GGA-PBEsol gives a P-on-S substitution in Al2Ag2STe3 (space group C2) (1 in 6) a ΔE_sub of 1.61 eV.

PET-MAD-S 1.6 (machine-learned potential) predicts that a La-on-Th substitution in Al2Th2C3 (space group Pnnm) (1 in 8) has a ΔE_sub of 0.64 eV.

r2SCAN+D3(BJ) gives a Cl-on-Te substitution (3-fold site) in In3Te4 (space group R-3m) (1 in 16) (remark: doubtful) a ΔE_sub of -1.14 eV.

r²SCAN gives an Ag-on-Rh substitution (next to 8 In and 6 Rh) in In4AuRh5 (space group P4/mmm) (1 in 20) a ΔE_sub of 1.27 eV.